Simulation summary

- aluminum and phosphorus co-doped HfO2, antipolar orthorhombic phase (Pbca), at 6.25% and 6.25% of cation sites, respectively, cell and ions relaxed to zero stress, single Hf28Al2P2O64 SQS cell: DFT-LDA (remark: not checked against measurements) shortest lattice parameter of the pseudocubic cell 4.952 angstrom, median of the three pseudocubic lattice parameters 5.010 angstrom, length of the longest pseudocubic cell edge 5.109 angstrom
- polar orthorhombic (Pca21) HfO2 with Ba on 6.25% of the cation sites and compensating vacancies on 3.12% of the O sites, lattice-matched to the polar phase's (111) plane under 0% biaxial strain, own minimum-energy orientation, cation disorder from a single Hf30Ba2O62 SQS: DFT-LDA (remark: not checked against measurements) shortest lattice parameter of the pseudocubic cell 4.970 angstrom, median of the three pseudocubic lattice parameters 5.051 angstrom, length of the longest pseudocubic cell edge 5.227 angstrom